1. Sr2Pt2Al3 in C2/m, (001) surface, 19.4 Å film: r2SCAN+SOC computed energy band gap 0.00 eV
2. La3RuSn in P21/m, (010) surface, 7.2 Å film: HISS computed energy band gap 0.00 eV
3. La3PSe2 in Immm: HSEsol computed energy band gap 0.00 eV
4. Ba2LaO3 in C2/m: TM computed energy band gap 0.00 eV
5. Co2Ge in P4/nmm: HSE06 computed energy band gap 0.00 eV [expt.: Co2Ge (hexagonal, P63/mmc): band gap 0 eV (metallic, no gap)]
6. Sc3Zn4Si2 in P-62m: HISS computed energy band gap 0.00 eV
7. SrSn2Te3 in Immm, (100) surface plane, 9.1 Å film: r2SCAN+SOC computed energy band gap 1.06 eV
8. CaNiGe in P4/nmm: HSE06 computed energy band gap 0.00 eV